DFT results

formula & symmetry & system & functional & remark & result & measured \\
\hline
cubic SrF$_{2}$ & - & - & HSE06+BSE & - & ground-state direct-exciton binding energy 1.368 eV; first bright exciton energy E$_{X}$ 7.717 eV; index of refraction at 589 nm (excitons included) 1.564 & refractive index = 1.438 (at 589 nm, 298 K) \\
wolframite-type GaNbO$_{4}$ & - & - & HSE06+BSE & - & ground-state direct-exciton binding energy 0.501 eV; index of refraction at 589 nm (excitons included) 2.352 & - \\
TiSnO4 & Pca21 & 2 + 2 superlattice & HSE06+BSE & - & ground-state direct-exciton binding energy 0.758 eV; first bright exciton energy E$_{X}$ 3.854 eV; 589 nm reflectivity 15.77 %; refractive index at a wavelength of 589 nm 2.317 & - \\
Ba$_{2}$ZrTiO$_{6}$ & #63 & 2 + 2 superlattice & HSE06+BSE & - & ground-state direct-exciton binding energy 0.654 eV; index of refraction at 589 nm (excitons included) 2.348 & - \\
LaOH & #216 & - & HSE06+BSE & doubtful & ground-state direct-exciton binding energy 0.571 eV; first bright exciton energy E$_{X}$ 4.448 eV; index of refraction at 589 nm (excitons included) 2.211 & - \\
GaVO$_{4}$ & #82 & - & HSE06+BSE & - & ground-state direct-exciton binding energy 2.706 eV; first bright exciton energy E$_{X}$ 3.145 eV; photon energy at which the absorption coefficient reaches 10 μm⁻¹ 3.079 eV; 589 nm reflectivity 8.916 %; refractive index at a wavelength of 589 nm 1.851 & - \\
ZrTiSi$_{2}$O$_{8}$ & #51 & 2 + 2 superlattice & HSE06+BSE & - & ground-state direct-exciton binding energy 0.726 eV; first bright exciton energy E$_{X}$ 3.825 eV; index of refraction at 589 nm (excitons included) 2.213 & - \\
M-type LuTaO$_{4}$ & #15 & - & HSE06+BSE & doubtful & ground-state direct-exciton binding energy 0.809 eV; first bright exciton energy E$_{X}$ 5.380 eV; index of refraction at 589 nm (excitons included) 2.182 & - \\
tetragonal BaO$_{2}$ & #139 & - & G0W0+BSE & - & ground-state direct-exciton binding energy 0.901 eV; index of refraction at 589 nm (excitons included) 1.890 & refractive index = 1.775 (at 589 nm, middle principal value) \\
rhombohedral BaTiO$_{3}$ & - & - & HSE06+BSE & - & ground-state direct-exciton binding energy 0.549 eV; first bright exciton energy E$_{X}$ 3.950 eV; index of refraction at 589 nm (excitons included) 2.421 & BaTiO3 (phase not stated): refractive index = 2.4 (single crystal, at 589 nm, described as isotropic) \\
Li$_{2}$MnCl$_{4}$ & #65 & - & HSE06+BSE & - & ground-state direct-exciton binding energy 1.277 eV; first bright exciton energy E$_{X}$ 5.143 eV; index of refraction at 589 nm (excitons included) 1.812 & - \\
GaAlSeS & - & ultrathin sheet & HSE06+BSE & - & ground-state direct-exciton binding energy 0.601 eV; first bright exciton energy E$_{X}$ 2.634 eV & - \\
InBiV2O8 & I-4 & 1 + 1 superlattice & HSE06+BSE & - & ground-state direct-exciton binding energy 0.699 eV; first bright exciton energy E$_{X}$ 2.828 eV; photon energy at which the absorption coefficient reaches 10 μm⁻¹ 2.776 eV; 589 nm reflectivity 20.70 %; refractive index at a wavelength of 589 nm 2.670 & - \\
ZnCN$_{2}$ & #166 & - & HSE06+BSE & - & ground-state direct-exciton binding energy 0.376 eV; 589 nm reflectivity 14.12 %; refractive index at a wavelength of 589 nm 2.204 & - \\